Computed values

optB88-vdW//rev-vdW-DF2 run on COH(ads) on the mixed Mo–Si termination of tetragonal MoSi2(110) (remark: the same calculation in rev-vdW-DF2 missed its lab check) finished: formation energy (against CH4(g), H2O(g) and H2(g)) = 1.27 eV
HISS run on an O vacancy holding one H in amorphous In-Zn oxide (In:Zn = 1:5), mean over sites, Fermi level at the conduction band minimum, against ½O2 and ½H2 (remark: a learned potential made the glass; not checked against measurements) finished: formation energy (charge +1) = 3.34 eV
r2SCAN+rVV10//rev-vdW-DF2 run on HCO* on Ru(0001) at an EtCp precoverage of 1.9 nm⁻², periodic surface cell of 1.59 square nanometres (remark: the same calculation in rev-vdW-DF2 missed its lab check on clean surfaces; an adsorbed state may be short-lived) finished: formation energy (against CH4(g), H2O(g) and H2(g)) = 1.36 eV
optB88-vdW//rev-vdW-DF2 run on acac adsorbed on Ni/Si-terminated NiSi(111), acac: acetylacetonate (remark: the same calculation in rev-vdW-DF2 missed its lab check) finished: formation energy (against CH4(g), H2O(g) and H2(g)) = 2.89 eV
r²SCAN run on oxygen interstitial in a-InGaZnO4, at a site where it rests at charge 0 as a peroxide ion, with O bonded to In at 2.12 Å, In at 2.16 Å, and O bonded to In at 2.11 Å, Fermi level at the conduction band minimum, against ½O2 (remark: a learned potential made the glass; not checked against measurements, and a related check on crystals missed; a single hole may be bound too weakly; one site in one model) finished: formation energy (charge -1) = -0.26 eV
RPBE//rev-vdW-DF2 run on ZnF adsorbed on Ir(111) (remark: the same calculation in rev-vdW-DF2 missed its lab check) finished: formation energy (against Zn(s), HF(g) and H2(g)) = -1.03 eV
optB88-vdW//rev-vdW-DF2 run on cyclo[CCH2CH2CHCHCH2CH2CH] adsorbed on Al-terminated θ-CuAl2(001) (remark: the same calculation in rev-vdW-DF2 missed its lab check) finished: formation energy (against CH4(g) and H2(g)) = 6.99 eV
optB88-vdW//rev-vdW-DF2 run on WBr adsorbed on Si-terminated t-WSi2(112) (remark: the same calculation in rev-vdW-DF2 missed its lab check) finished: formation energy (against W(s), HBr(g) and H2(g)) = -1.21 eV
r2SCAN+rVV10//rev-vdW-DF2 run on SiClI2 on Ni-terminated delta-Ni2Si(100) (axes b < a < c) (remark: the same calculation in rev-vdW-DF2 missed its lab check; a bond is so stretched that an adsorbate may be little more than its pieces; some starts fell apart, so it may be short-lived) finished: formation energy (against HCl(g), SiH4(g), HI(g) and H2(g)) = -5.08 eV
RPBE//rev-vdW-DF2 run on Co(NO) adsorbate on the Co/Si-terminated CoSi2(110) facet (remark: the same calculation in rev-vdW-DF2 missed its lab check) finished: formation energy (against Co(s), NH3(g), H2O(g) and H2(g)) = 1.91 eV
r2SCAN+rVV10//rev-vdW-DF2 run on SiN adspecies on the Al termination of Al3Ta(110) (remark: the same calculation in rev-vdW-DF2 missed its lab check) finished: formation energy (against NH3(g), SiH4(g) and H2(g)) = -0.30 eV
RPBE//rev-vdW-DF2 run on SiClOC(CH3)(CHC(CH3)(O)) adsorbed on Si-terminated NiSi2(111) (remark: the same calculation in rev-vdW-DF2 missed its lab check) finished: formation energy (against CH4(g), H2O(g), SiH4(g), HCl(g) and H2(g)) = 5.07 eV
RPBE//rev-vdW-DF2 run on c-C(C)CHCHCHCHCH/Mo(110) (remark: the same calculation in rev-vdW-DF2 missed its lab check) finished: formation energy (against CH4(g) and H2(g)) = 7.80 eV
optB88-vdW//rev-vdW-DF2 run on WHOF3 on the (110) surface of tungsten (remark: the same calculation in rev-vdW-DF2 missed its lab check; some starts fell apart, so it may be short-lived) finished: formation energy (against W(s), HF(g), H2O(g) and H2(g)) = -4.65 eV
r²SCAN run on O vacancy near the amorphous SiO2/amorphous InGaZnO4 interface (model 2), d = 0.5 Å from interface 2 into a-InGaZnO4, first shell 2 In / 1 Si, EF = EV (a-InGaZnO4), μ ref. O2 molecule (remark: one site in one model; the defect moves or rebonds away from this site; not converged with the cell's size; a lower structure may be missing; not checked against measurements) finished: formation energy (charge +2) = 0.49 eV
r2SCAN+rVV10//rev-vdW-DF2 run on Pt(CH3)3 on the (111) surface of platinum (remark: the same calculation in rev-vdW-DF2 missed its lab check) finished: formation energy (against Pt(s), CH4(g) and H2(g)) = 1.64 eV
HISS run on nitrogen substituting for oxygen in amorphous indium gallium zinc oxide (In:Ga:Zn = 2:2:1), site bonds in the undoped host: Ga–O 1.84 Å, Zn–O 2.02 Å, In–O 2.09 Å, EF = E_VBM + Eg, atomic references ½N2 and ½O2 (remark: a learned potential made the glass; not checked against measurements, and a related check on crystals missed; a single hole may be bound too weakly; one site in one model) finished: formation energy (charge 0) = 4.64 eV
r2SCAN+rVV10//rev-vdW-DF2 run on CH3CH2CH2 adsorbed on Rh(111) (remark: the same calculation in rev-vdW-DF2 missed its lab check; the slab's lower magnetic state isn't used) finished: formation energy (against CH4(g) and H2(g)) = 1.50 eV
DD-PBE0 run on molecular N2 interstitial defect in amorphous GaZnO (Ga/Zn = 5/1), site: beside a void, form at q = 0: N2 molecule, metal bonds: none on either N, EC − EF = 0 eV, reference: N2(g) (remark: a learned potential made the glass; not checked against measurements; without dispersion; one site in one model) finished: formation energy (charge 0) = 1.31 eV
HISS run on fluorine substituting for oxygen in amorphous indium gallium zinc oxide (In:Ga:Zn = 1:3:6), site: O, original neighbors: Ga 1.87 Å, Ga 1.92 Å, Zn 2.02 Å, In 2.42 Å, Fermi level: CBM, reference states: ½F2 and ½O2 (remark: a learned potential made the glass; not checked against measurements; one site in one model; may include the glass's own relaxation; the ion has left its site, so it's more like an interstitial near a neutral vacancy) finished: formation energy (charge -1) = 0.33 eV
HSE run on near-interfacial H_i defect in an a-HfO2/a-InGaZnO4 stack, 3.7 Å inside a-HfO2 from interface 2, coordinated by 1 O (q = +1) or 2 Hf (q = -1), EF = EV of a-InGaZnO4, H2 molecule reference (remark: one site in one model; its depth differs with its charge; not checked against measurements) finished: formation energy (charge -1) = 4.38 eV
HSE run on molecular O2 interstitial defect in amorphous GaZnO (Ga/Zn = 1/5), at a site beside a void where it rests at charge 0 as a triplet O2 molecule, with O bonded to Zn at 2.44 Å, and O bonded to Zn at 2.40 Å, Fermi level at the conduction band minimum, against O2 gas (remark: a learned potential made the glass; not checked against measurements, and a related check on crystals missed; without dispersion; one site in one model) finished: formation energy (charge 0) = 1.30 eV, formation energy (charge -1) = 0.25 eV, formation energy (charge -2) = -0.69 eV
rev-vdW-DF2 run on atomic C adsorbed on Al/Co-terminated CoAl(110) (remark: this method missed its lab check) finished: formation energy (against CH4(g) and H2(g)) = 1.65 eV
optB88-vdW//rev-vdW-DF2 run on CH2NH2/RuSi(110) (CsCl-type, Ru/Si-terminated) (remark: the same calculation in rev-vdW-DF2 missed its lab check) finished: formation energy (against CH4(g), NH3(g) and H2(g)) = 0.67 eV